Simulation summary

| Formula | Space group | Case | Functional | Remark | Result |
|---|---|---|---|---|---|
| Si | Fd$\bar{3}$m, #227 | Cd_Si at the extrinsic Frank partial, Burgers vector 1/3⟨111⟩, line along ⟨110⟩, fault plane (111), core structure: 5/7 ring, with every atom fourfold, one defect per 15.4 Å of line | DFT-r2SCAN | this method missed its lab check | binding energy to the dislocation (positive = attractive) for a mid-gap Fermi level, charge state 0 at the core and -1 in the bulk 2.32 eV; E$_b$ to the dislocation (q = 0, E$_b$ > 0 attractive) 2.41 eV |
| SiC | P6$_3$mc, #186 | substitutional Cr on the Si site at the C core of the basal 90° Shockley partial dislocation, 4H polytype, Burgers vector 1/3⟨1-100⟩, line along ⟨11-20⟩, glide plane (0001), core structure: glide set, with the single-period reconstruction, one defect per 12.3 Å of line | HSE06 on r2SCAN geometries | the same calculation in r2SCAN missed its lab check in Si | E$_b$ to the dislocation (q = 0, E$_b$ > 0 attractive) 1.00 eV; E$_b$ to the dislocation (q = -1, E$_b$ > 0 attractive) 1.08 eV |